Computed values

Calculations on the (0 1 0) surface plane of potassium yttrium carbide (KYC4) (space group No. 12) (9.7 Å thick) with HSEsol yield an E_vac − E_CBM of 2.77 eV. Calculations on a two-dimensional (2D) nanosheet of 6H-cadmium(II) iodide (space group No. 156) (3-layer) with PBEsol+D3(BJ) yield an E_vac − E_CBM of 3.96 eV. Calculations on ferroelectric orthorhombic hafnium dioxide(1 0 0) (5.2 Å thick) with DFT (PBE) yield an E_vac − E_CBM of 3.25 eV. In experiments on HfO2 (phase not stated), the electron affinity is 2.7 eV. With PBEsol+D3, we obtain for β-gallium(III) nitride(1 1 0) (9.5 Å thick) an E_vac − E_CBM of 4.07 eV. In experiments on GaN (wurtzite, P63mc), the electron affinity is 4.1 eV (298 K). With DFT (r2SCAN), we obtain for a two-dimensional (2D) nanosheet of Bi2GeTe4 (remark: doubtful) an E_vac − E_CBM of 4.02 eV. With DFT (LDA), we obtain for ordered In0.5Ga0.25Al0.25Sb(11-20) (space group No. 156) (4.5 Å thick) an E_vac − E_CBM of 3.79 eV. Calculations on a sheet of Mo2S3Se (space group C2/m) (2 layers) with rev-vdW-DF2 yield an E_vac − E_CBM of 4.65 eV. With DFT (PBEsol), we obtain for a (001) film of Li4NH (about 10 Å thick, with Ag for the outermost Li) an E_vac − E_CBM of 3.67 eV. With PBEsol+D3(BJ)+SOC, we obtain for a two-dimensional (2D) nanosheet of BiSbSeTe2 (space group No. 160) (1-layer slab) an E_vac − E_CBM of 4.75 eV. With DFT (PBEsol), we obtain for As2Ga3Sb(11-20) (space group No. 156) (6.2 Å thick) an E_vac − E_CBM of 4.78 eV. Calculations on the (001) surface of CuZn2As2O8 (space group P-1) (18.8 Å film) with r²SCAN+D3(BJ) yield an E_vac − E_CBM of 6.05 eV. Calculations on a two-dimensional (2D) nanosheet of SSeZr (space group No. 156) (4-layer) with HSE06@PBE (remark: doubtful) yield an E_vac − E_CBM of 4.80 eV. Calculations on the (111) surface of Cs2TeCl6 (space group Fm-3m) (5.8 Å film) with DFT (PBE) yield an E_vac − E_CBM of 3.32 eV. Calculations on a two-dimensional (2D) nanosheet of ordered SnS0.5Se0.5 (space group No. 26) (2-layer) with rev-vdW-DF2 (remark: doubtful) yield an E_vac − E_CBM of 3.72 eV. Calculations on A-type gadolinium(III) oxide(0001) (6.0 Å thick) with DFT (PBE) yield an E_vac − E_CBM of 2.98 eV. In experiments on Gd2O3 (Ia-3), the electron affinity is 2.5 eV. Calculations on GeHfTe4(1 1 0) (space group No. 36) (7.7 Å thick) with DFT (r2SCAN) yield an E_vac − E_CBM of 4.35 eV. With DFT (LDA), we obtain for a sheet of 4H-SnS2 (space group P63mc) (1 layer) an E_vac − E_CBM of 5.53 eV. Measurements on SnS2 (P-3m1) find an electron affinity of 4.16 eV (single crystal, 300 K, slight surface contamination, possible band bending, XPS and IPES). Calculations on the (111) surface of Rb2PtI6 (space group Fm-3m) (12.9 Å film) with HSE06@PBE yield an E_vac − E_CBM of 4.67 eV. With DFT (PBEsol), we obtain for orthorhombic ytterbium(II) hydride(0 0 1) (9.8 Å thick) (remark: 4f levels left out) an E_vac − E_CBM of 1.82 eV. With DFT (LDA), we obtain for the (10-11) surface of TiO2 (space group P3121) (7.8 Å film) an E_vac − E_CBM of 5.00 eV. Measurements on TiO2 (rutile, P42/mnm) find an electron affinity of 4 eV (single crystal, derived from Au barrier height, assuming effective mass 9 m0, Au Schottky barrier). With DFT (PBEsol), we obtain for a neutral S vacancy in a sheet of WSSe (36-atom cell) (remark: doubtful) an E_vac − E_CBM of 4.51 eV. Calculations on the (1 0 0) surface plane of indium scandium oxide (InScO3) (space group No. 12) (23.0 Å thick) with DFT (PBEsol) yield an E_vac − E_CBM of 4.11 eV. With PBE0@PBE, we obtain for a two-dimensional (2D) nanosheet of litharge (lead monoxide) (1-layer slab) an E_vac − E_CBM of 1.50 eV. Calculations on the (1 1 0) surface plane of elemental silicon (Si) (space group No. 206) (11.8 Å layer with hydrogen surface passivation) with RPBE yield an E_vac − E_CBM of 4.12 eV.